| formula | space group | case | functional | remark | result |
|---|---|---|---|---|---|
| SeTeZn2 | Cm | tellurium-site fluorine, 2a site at (0.43, 0, 0.8) | DD-RSH-CAM | - | transition level ε(+1/-1) measured from the VBM 1.78 eV; transition level ε(+1/-1) measured down from the CBM 0.81 eV |
| RbPaS3 | Pm-3m | Pa vacancy | HSE | - | transition level ε(+1/0) measured from the VBM 0.53 eV; transition level ε(+1/0) measured down from the CBM 1.59 eV; transition level ε(0/-1) measured from the VBM 0.64 eV; transition level ε(0/-1) measured down from the CBM 1.49 eV; transition level ε(-1/-5) measured from the VBM 1.03 eV; transition level ε(-1/-5) measured down from the CBM 1.09 eV |
| Ba3Bi2O16P4 | C2/c | oxygen-site fluorine, Wyckoff site 8f, x = 0.07, y = 0.09, z = 0.05 | r2SCAN with HSE06 band edges | - | transition level ε(+1/0) measured from the VBM 3.90 eV; transition level ε(+1/0) measured down from the CBM 1.64 eV |
| Cd4MgTe5 | I-4m2 | magnesium-site iron | r2SCAN+rVV10 with HSE06 band edges | - | transition level ε(+1/0) measured from the VBM 0.50 eV; transition level ε(+1/0) measured down from the CBM 1.36 eV; transition level ε(0/-1) measured from the VBM 1.79 eV; transition level ε(0/-1) measured down from the CBM 0.07 eV |
| RbLiHfS3 | Cmcm | interstitial S | r2SCAN with HSE06 band edges | - | transition level ε(+2/+1) measured from the VBM 0.05 eV; transition level ε(+2/+1) measured down from the CBM 2.47 eV; transition level ε(-1/-2) measured from the VBM 2.45 eV; transition level ε(-1/-2) measured down from the CBM 0.06 eV |
| SSeSi | Cmmm | selenium-site fluorine | HSE | - | transition level ε(+1/0) measured from the VBM 1.27 eV; transition level ε(+1/0) measured down from the CBM 1.77 eV; transition level ε(0/-1) measured from the VBM 2.18 eV; transition level ε(0/-1) measured down from the CBM 0.86 eV |
| magnesium oxide | - | magnesium-site zirconium | HSE | - | transition level ε(+2/+1) measured from the VBM 4.89 eV; transition level ε(+2/+1) measured down from the CBM 1.65 eV; transition level ε(+1/0) measured from the VBM 5.86 eV; transition level ε(+1/0) measured down from the CBM 0.68 eV |
| YScO3 | Ibca | O vacancy, site 16f at 0.12 0.11 0.16 | DD-RSH-CAM | further charges may be stable | transition level ε(+2/+1) measured from the VBM 4.26 eV; transition level ε(+2/+1) measured down from the CBM 2.68 eV; transition level ε(+1/0) measured from the VBM 5.20 eV; transition level ε(+1/0) measured down from the CBM 1.74 eV; transition level ε(0/-1) measured from the VBM 6.29 eV; transition level ε(0/-1) measured down from the CBM 0.65 eV |